Computed values

F3FrPb (Pm-3m)
functional: DFT-r2SCAN
V/N: 23 Å^3/atom

Ag4SiGeTe6 (Cm)
functional: DFT-r2SCAN
average distance from the Te site to the atoms in its nearest-neighbour shell: 2.683 Å

CdSnSeTe (R-3m)
functional: rev-vdW-DF2
lowest Γ-point phonon frequency excluding acoustic modes (imaginary reported as negative): 30.23 cm-1

Cd2HgZnSe4 (P3m1)
functional: Stillinger-Weber (force field)
elastic stiffness coefficient c44: 22.51 GPa
Poisson's ratio νH in the Hill approximation: 0.296
speed of sound (longitudinal, polycrystalline): 3.811 km/s
S-wave velocity of the polycrystalline material: 2.053 km/s
θD from the mean sound velocity: 229.1 K

MgNScZr2 (P4/mmm)
functional: r²SCAN+SOC
density of states N(E) averaged over approximately EF ± 0.2 eV: 0.444 states/eV per atom

MoN5Nb4 (P-6m2)
functional: WC
density of states N(E) averaged over approximately EF ± 0.2 eV: 0.238 states/eV per atom

Co2NNiZn (P4/mmm)
functional: r²SCAN-L
density of states N(E) averaged over approximately EF ± 0.2 eV: 0.697 states/eV per atom
spin polarization near the Fermi level: -49.28 %
largest single-site spin moment (m_max): 1.149 μ_B

Cd3Zr2 (P4/nmm)
functional: MACE-MPA-0 (machine-learned potential)
G_Hill: 28.57 GPa
Young's modulus (Voigt–Reuss–Hill average): 74.91 GPa
elastic stiffness coefficient c11: 106.1 GPa
elastic stiffness coefficient c12: 41.58 GPa
elastic stiffness coefficient c13: 54.40 GPa
elastic stiffness coefficient c33: 82.45 GPa